## Zr-Mn-Zn-Cu compound ZrMnZn3Cu (R3m)
HSE06 hybrid DFT results
electronic density of states near the Fermi level (within about 0.4 eV): 0.436 states/eV per atom
spin polarisation near the Fermi level: -73.99 %
largest atomic spin magnetic moment: 3.988 μ_B

## Mn-Ga-Al compound MnGaAl (Amm2), aluminum-site tin (Sn_Al) (site 1 of 2), 1 in 12
SOGGA results
electronic density of states near the Fermi level (within about 0.4 eV): 0.543 states/eV per atom
spin polarisation near the Fermi level: -1.42 %
total magnetic moment per cell: 14.74 μ_B
largest atomic spin magnetic moment: 1.433 μ_B

## Hf-Ta-Ni compound HfTaNi6 (P-6m2), nickel-site palladium (Pd_Ni) (site 1 of 2), 1 in 18
HSE06 hybrid DFT results
electronic density of states near the Fermi level (within about 0.4 eV): 0.279 states/eV per atom

## calcium iridium nickel germanide (Ca2Ir3NiGe4) (C222), germanium-site indium (In_Ge) (site 1 of 3), 1 in 12
DFT (PBEsol) results
electronic density of states near the Fermi level (within about 0.4 eV): 0.541 states/eV per atom

## vanadium selenide (V2Se3) (C2/m)
r2SCAN meta-GGA results
electronic density of states near the Fermi level (within about 0.4 eV): 0.463 states/eV per atom

## Hf2TaS3Te3, ultrathin sheet
r2SCAN meta-GGA results
electronic density of states near the Fermi level (within about 0.4 eV): 0.403 states/eV per atom

## WMo2Ge3Si3 (Cm), neutral germanium-site vacancy (V_Ge) (next to 3 Mo, 5 Si and 2 W), 27-atom cell
r2SCAN meta-GGA results
electronic density of states near the Fermi level (within about 0.4 eV): 0.369 states/eV per atom

## Sc-W-Rh compound Sc2WRh9 (P4/mmm), tungsten-site niobium (Nb_W), 1 in 4
DFT (PBEsol) results
electronic density of states near the Fermi level (within about 0.4 eV): 0.885 states/eV per atom

## La-Ni-Cu compound LaNi3Cu2 (P6/mmm)
r2SCAN meta-GGA results
electronic density of states near the Fermi level (within about 0.4 eV): 0.652 states/eV per atom

## hafnium gallium nitride (Hf4GaN2) (P21/m)
vdW-DF2 results
electronic density of states near the Fermi level (within about 0.4 eV): 0.356 states/eV per atom

## Y-Pd-Au-Zn compound YPdAuZn5 (C2/m)
DFT (PBEsol) results
electronic density of states near the Fermi level (within about 0.4 eV): 0.369 states/eV per atom

## ScHf2Zr4Ti (P4/mmm), Mg substituting for Ti, 1 in 4
HSE06 hybrid DFT results
electronic density of states near the Fermi level (within about 0.4 eV): 1.029 states/eV per atom

## tungsten chromium palladium nitride (W2CrPdN) (P4/mmm)
DFT (PBEsol) results
electronic density of states near the Fermi level (within about 0.4 eV): 0.893 states/eV per atom

## Ba5La3S8 (R-3m), Se substituting for S (next to 4 Ba and 2 La), 1 in 16
HSEsol results
electronic density of states near the Fermi level (within about 0.4 eV): 0.269 states/eV per atom

## V-Rh-In compound V2Rh2In (I4/mmm)
vdW-DF-cx results
remark: doubtful: the average over energy may be far from the value at the Fermi level itself, and can even change the other way
electronic density of states near the Fermi level (within about 0.4 eV): 0.815 states/eV per atom

## WVS2Te2 (P-6m2)
rev-vdW-DF2 results
electronic density of states near the Fermi level (within about 0.4 eV): 0.642 states/eV per atom
spin polarisation near the Fermi level: -12.38 %
largest atomic spin magnetic moment: 0.492 μ_B